Simulation summary

* Ba3MnSb2O9 [P-3m1], Mo substituting for Sb, 1 in 4: r2SCAN lattice constant a 5.821 Å, lattice parameter c 7.133 Å, average distance from the dopant site to its 6 nearest neighbors 1.991 Å, change in cell volume per atom 0.185 %
* Pb4Hf3TiO12 [Pm], Al substituting for Pb (site 2 of 3), 12.5% Al: HSE06 lattice constant a 4.123 Å, unit-cell edge length b 11.63 Å, lattice parameter c 5.786 Å, average distance from the dopant site to its 3 nearest neighbors 1.849 Å, change in cell volume per atom -0.921 %
* tetragonal In5GaP4As2 [P-4m2], Ge substitutional on In (Ge_{In}) (next to 2 As and 2 P), 1 in every 10 substituted: r2SCAN lattice constant a 4.158 Å, lattice parameter c 17.68 Å, average distance from the dopant site to its 4 nearest neighbors 2.475 Å, change in cell volume per atom -0.676 %
* MgCd2Hg2Se5 [I-4m2]: r2SCAN lattice constant a 4.335 Å, lattice parameter c 30.48 Å, density 6.059 g/cc, ⟨dNN⟩ 2.639 Å, smallest interatomic separation 2.580 Å